Calculated properties

orthorhombic AuTa (No. 67) by LAK => formation energy per atom -0.05 eV atom⁻¹
monoclinic Sr₅BaSPo₃Te₂ (No. 8) by PET-MAD-S 1.6 (machine-learned potential) => formation energy per atom -1.98 eV atom⁻¹
tetragonal Zn₄CdS₄Se (No. 119) by MS2 (remark: doubtful: it includes the strain energy of another functional's geometry) => formation energy per atom -0.72 eV atom⁻¹
tetragonal PdCaSi (No. 129) by GAM => formation energy per atom -0.41 eV atom⁻¹
rhombohedral ordered Ba₀.₅Sr₀.₅I₂ (No. 166) by r2SCAN => formation energy per atom -2.15 eV atom⁻¹
hexagonal PdLi₅ (No. 189) by HSE06 => formation energy per atom -0.22 eV atom⁻¹
tetragonal AlTa₂ (No. 139) by SOGGA => formation energy per atom -0.10 eV atom⁻¹ [observed: AlTa2 (P42/mnm): formation enthalpy -34.2 kJ/mol, or -0.118 eV/atom (298 K, Knudsen effusion mass spectrometry)]
hexagonal Ta₄GeC₂P (No. 187) by PBEsol => formation energy per atom -0.72 eV atom⁻¹
In3Al2P4As (R3m) by r2SCAN+D4 => formation energy per atom -0.48 eV atom⁻¹
hexagonal PdKCsGe₂ (No. 187) by r2SCAN => formation energy per atom -0.13 eV atom⁻¹
monoclinic SnTiSr₄O₈ (No. 12) by MACE-MPA-0 (machine-learned potential) => formation energy per atom -2.86 eV atom⁻¹
PtCu2 (Fm-3m) by LDA => formation energy per atom 0.37 eV atom⁻¹
Ca4Ag3AuP4 (Imm2) by r2SCAN+SOC => formation energy per atom -0.89 eV atom⁻¹
tetragonal ScGeS (No. 129) by HSE06 => formation energy per atom -1.30 eV atom⁻¹
tetragonal Al₅Rh₄Ru (No. 123) by WC (remark: doubtful: it includes the strain energy of another functional's geometry) => formation energy per atom -1.02 eV atom⁻¹
cubic AgLaMg₂ (No. 216) by MS0 => formation energy per atom -0.24 eV atom⁻¹
VMo2 (P-3m1) by RPA@r2SCAN => formation energy per atom -0.14 eV atom⁻¹
tetragonal Ir₂Mo₅Ti (No. 115) by rVV10 (remark: doubtful: it includes the strain energy of another functional's geometry) => formation energy per atom -0.20 eV atom⁻¹
monoclinic SnPbSSe (No. 10) by r2SCAN-L => formation energy per atom -0.54 eV atom⁻¹
orthorhombic Ni₆VTa (No. 65) by r2SCAN => formation energy per atom -0.27 eV atom⁻¹
cubic Fe₄ZrMg (No. 216) by r2SCAN => formation energy per atom -0.04 eV atom⁻¹
monoclinic AlGaInYAs₄ (No. 6) by r2SCAN => formation energy per atom -0.61 eV atom⁻¹
trigonal ZnPtTi (No. 164) by PBEsol => formation energy per atom -0.71 eV atom⁻¹
rhombohedral Ga₄TeSeS₂ (No. 160) by PET-MAD-S 1.6+D3(BJ) (machine-learned potential) => formation energy per atom -0.65 eV atom⁻¹